Calculated properties

Crystal; Case; Functional; Remark; Quadrupole coupling C_Q of ¹⁷O [MHz]; Field-gradient asymmetry η
low-density amorphous InGaZnO4 (5.53 g/cm³); "O atom (bonded to 1 In, 1 Ga and 1 Zn; to 2 In, 1 Ga and 1 Zn without the defect; 2.95 Å from the defect) at an O vacancy (charge 0; the missing O was bonded to 1 In and 2 Ga; nearest metals Ga at 1.6 Å, In at 1.7 Å, Ga at 2.5 Å, Zn at 3.0 Å and Ga at 3.5 Å)"; r2SCAN; "such values missed their lab check; a learned potential made the glass"; 3.66; 0.42